Simulation summary

At the harmonic transition-state theory on optB88-vdW//rev-vdW-DF2 level, the reaction HCl* + O* → OH* + Cl* on Mo/N-terminated β-Mo2N(001) (remark: the same calculation in rev-vdW-DF2 missed its lab check on barriers; no saddle, as the path falls straight to the products) shows a log10 of the forward rate constant in s⁻¹ (200 °C, per site at unit coverages) of 11.3, a log10 of the forward rate constant in s⁻¹ (300 °C, per site at unit coverages) of 11.3, a log10 of the forward rate constant in s⁻¹ (400 °C, per site at unit coverages) of 11.3 and a log10 of the backward rate constant in s⁻¹ (300 °C, per site at unit coverages) of -0.8.
At the harmonic transition-state theory on optB88-vdW//rev-vdW-DF2 level, the reaction Ir(Me-amd)(CO)2* → Ir(CO)2* + Me-amd* on Ir(111) precovered with 5.6 NH per nm² (1.61 nm² cell, Me-amd: N,N'-dimethylacetamidinate) (remark: the same calculation in rev-vdW-DF2 missed its lab check on clean surfaces' barriers; the layer has a lower arrangement that the search missed; the layer rearranges into a higher form than its reference, and a lower one may exist; the search may have missed a lower arrangement of the layer; may be too fast, as any rise to the separated fragments isn't counted) shows a log10 of the forward rate constant in s⁻¹ (200 °C) of 9.9, a log10 of the forward rate constant in s⁻¹ (300 °C) of 10.6, a log10 of the forward rate constant in s⁻¹ (400 °C) of 11.1 and a log10 of the reaction probability per collision from the gas (300 °C, if the layer doesn't block it) of 0.0.